formula; space group; method; result
calcium gallium tin oxide (Ca3Ga3Sn2O12); No. 230; r2SCAN; "shortest Ga–O distance 1.85 angstrom; shortest Sn–O distance 2.06 angstrom; shortest Ca–O distance 2.42 angstrom"
Zr-Ir-Al compound Zr2Ir3Al9; No. 63; r2SCAN; "bare plasma frequency ωpl 1.16 eV; root mean square (RMS) electron velocity on the Fermi surface 2.74 ×10⁵ m/s; ρ·λ 114 ×10⁻¹⁶ Ω m²; lowest plasma frequency ωp 1.08 eV; Drude plasma energy (maximum over directions) 1.21 eV; electrical resistivity times electron mean free path (ρ·λ) for transport along the best axis 107 ×10⁻¹⁶ Ω m²"
C12H7ClFN3; P-1; r2SCAN+rVV10; mass per unit volume 1.65 g/cm^3
FeCr(PO4)2; No. 146; HSE06; "max. abs. magnetic moment per Fe atom (within atomic spheres) 4.02 μ_B; max. abs. magnetic moment per Cr atom (within atomic spheres) 2.54 μ_B"